Calculated properties

Q: What does DFT-HSE06 give for a 2D sheet of GeAsSe?
A: The electron affinity (EA) is 3.43 eV.

Q: What does DFT-PBEsol give for BaAg2SnSe4 (010) (I222, no. 23) (11.1 Å slab)?
A: The electron affinity (EA) is 4.17 eV.

Task: estimate the DFT-PBEsol result for the (11-20) surface of In2NAs (P3m1) (3.9 Å film).
Answer: electron affinity (EA) 3.78 eV

Q: What does DFT-PBEsol give for SrCuO2 (001) (Cmcm, no. 63) (3.9 Å slab)?
A: The electron affinity (EA) is 3.82 eV.

Task: estimate the DFT (LDA) result for ordered Cd0.8Zn0.2S0.6Se0.4 (100) (Imm2, no. 44) (8.2 Å slab).
Answer: electron affinity (EA) 4.36 eV

Q: What does DFT (LDA) give for cuprite red copper oxide (111) (5.0 Å slab)?
A: The electron affinity (EA) is 4.76 eV.
In experiments on Cu2O (cuprite, Pn-3m), the electron affinity is 3.1 eV (300 K, approximate).

Task: estimate the DFT-PBE result for a silicon atom occupying a bismuth lattice site (Si_Bi) in a sheet of BiTeI (bismuth tellurium iodide) (doped with 14.3% silicon, biaxially strained in-plane by +0.75%) (remark: doubtful).
Answer: electron affinity (EA) 4.89 eV

Q: What does DFT-PBEsol give for a slab cut parallel to the (001) plane of TiO2 (titanium(IV) oxide) (approximately 9 Å thick, with S on the outermost O sites)?
A: The electron affinity (EA) is 5.20 eV.

Task: estimate the HSE06@PBE result for the (100) surface of In2Al3P4As (Imm2) (8.0 Å film).
Answer: electron affinity (EA) 3.92 eV

Q: What does DFT-PBEsol give for Al substituting for Cr in a sheet of GeCrTe3 (16.7% Al)?
A: The electron affinity (EA) is 4.60 eV.

Q: What does DFT-PBE give for the (110) surface of RbAu (rubidium auride) (Pm-3m, no. 221) (11.9 Å slab)?
A: The electron affinity (EA) is 2.65 eV.

Q: What does DFT (LDA) give for a 2D sheet of 3R-tungsten(IV) sulfide (R3m, no. 160) (1L)?
A: The electron affinity (EA) is 4.04 eV.

Task: estimate the optB88-vdW result for a slab cut parallel to the (001) plane of RbBH4 (rubidium tetrahydridoborate) (with a thickness of about 10 Å, orientation given in the ordered crystal's own axes).
Answer: electron affinity (EA) 0.66 eV

Task: estimate the DFT-PBEsol result for the (101) surface of Bi2O2Te (bismuth oxytelluride) (I4/mmm, no. 139) (7.6 Å slab).
Answer: electron affinity (EA) 3.23 eV

Q: What does DFT-PBEsol give for ordered Mg0.25Cd0.75S0.5Te0.5 (11-20) (R3m, no. 160) (4.3 Å slab)?
A: The electron affinity (EA) is 3.55 eV.

Q: What does DFT-PBE give for a 2D sheet of Al3BN4?
A: The electron affinity (EA) is 2.40 eV.

Task: estimate the LDA+SOC result for a sheet of Al2TeSe (R3m) (3 layers) (remark: doubtful).
Answer: electron affinity (EA) 4.44 eV

Task: estimate the DFT (LDA) result for a 2D sheet of SnPtS4 (C2/m, no. 12) (2L).
Answer: electron affinity (EA) 5.31 eV

Q: What does DFT-r2SCAN give for ordered In0.5Ga0.5P (11-20) (P3m1, no. 156) (4.0 Å slab)?
A: The electron affinity (EA) is 3.71 eV.

Q: What does PBE+D3 give for the (001) surface of low cristobalite (silicon(IV) oxide) (5.2 Å slab)?
A: The electron affinity (EA) is 4.16 eV.
Measurements on SiO2 (amorphous) find an electron affinity of 0.9 eV (298 K).

Q: What does DFT (LDA) give for a sheet of α-MoO3 (Pnma) (2 layers)?
A: The electron affinity (EA) is 7.09 eV.
Experimentally, MoO3 (Pnma) has an electron affinity of 6.4 eV.

Task: estimate the DFT-r2SCAN result for the (010) surface of Al6As4SbP (Cm) (18.4 Å film).
Answer: electron affinity (EA) 4.32 eV

Q: What does DFT-r2SCAN give for ordered Sn0.5Si0.5O2 (110) (C2221, no. 20) (5.1 Å slab)?
A: The electron affinity (EA) is 5.21 eV.

Task: estimate the HSE06@PBE result for the (001) surface of rock-salt CsCl (Fm-3m) (6.9 Å film).
Answer: electron affinity (EA) 0.89 eV

Task: estimate the HSE03 result for ordered Sn0.5Ge0.5Te (010) (Cm, no. 8) (4.3 Å slab).
Answer: electron affinity (EA) 3.79 eV

Q: What does rVV10 give for a 2D sheet of ordered GeSb2Se0.5Te3.5 (Cm, no. 8) (1L) (remark: doubtful)?
A: The electron affinity (EA) is 4.54 eV.

Q: What does DFT (LDA) give for the (010) surface of TiSiO4 (Cmmm) (15.6 Å film)?
A: The electron affinity (EA) is 6.96 eV.

Task: estimate the PW91 result for Ba2AgSb (110) (Fm-3m, no. 225) (11.6 Å slab).
Answer: electron affinity (EA) 2.68 eV

Q: What does DFT-r2SCAN give for CuGaPCl (11-20) (R3m, no. 160) (7.7 Å slab)?
A: The electron affinity (EA) is 3.56 eV.

Task: estimate the PBE+D4 result for a (110) film of CdSe (about 13 Å thick).
Answer: electron affinity (EA) 4.58 eV

Task: estimate the HSEsol result for the (111) surface of diamond cubic Si (Fd-3m) (9.4 Å film, hydrogen-capped).
Answer: electron affinity (EA) 3.55 eV

Q: What does DFT-PBE give for the (010) surface of LuSc2N3 (Immm) (6.9 Å film)?
A: The electron affinity (EA) is 3.22 eV.